When CoZrGe₂Si₂ (R3m, no. 160) (using the TiCoGe₂Si₂ cell parameters) is calculated with PW91, the DOS within ~0.2 eV of E_F is 0.286 states/eV per atom.

We ran DFT (r2SCAN) on LaFeSi (P4/nmm) (at 10 GPa) and found that its DOS within ~0.2 eV of E_F is 0.804 states/eV per atom.

We ran vdW-DF-cx on rock-salt lanthanum arsenide (remark: doubtful) and found that its DOS within ~0.2 eV of E_F is 0.111 states/eV per atom.

We ran DFT-PBE on RuTiP (P6̄2m, no. 189) and found that its DOS within ~0.2 eV of E_F is 0.749 states/eV per atom.

We ran DFT (LDA) on iridium dioxide (IrO₂) (P4₂/mnm, no. 136) (biaxially strained by +1.5% in the (110) plane, cell otherwise fixed) and found that its DOS within ~0.2 eV of E_F is 0.518 states/eV per atom.

We ran DFT-PBEsol on P₃Sb (Pm, no. 6) and found that its DOS within ~0.2 eV of E_F is 0.201 states/eV per atom, its Hill shear modulus is 27.15 GPa, its Hill-averaged Young's modulus is 69.55 GPa, its polycrystalline Poisson's ratio ν (Hill average) is 0.281, its speed of sound (longitudinal, polycrystalline) is 4.476 km s⁻¹ and its S-wave velocity of the polycrystalline material is 2.471 km s⁻¹.

We ran DFT-PBEsol on Al₂Au₂Th (P4/nmm, no. 129) ((110) plane strained biaxially by -1.5%) and found that its DOS within ~0.2 eV of E_F is 0.408 states/eV per atom, its strain energy is 5.545 meV/atom and its mean in-plane stress σ_∥ (positive = tensile) is -2.921 GPa.

When Cu₂AgSb (R3̄m, no. 166) (at 4.5 GPa) is calculated with PBEsol+D3(BJ), the DOS within ~0.2 eV of E_F is 0.332 states/eV per atom.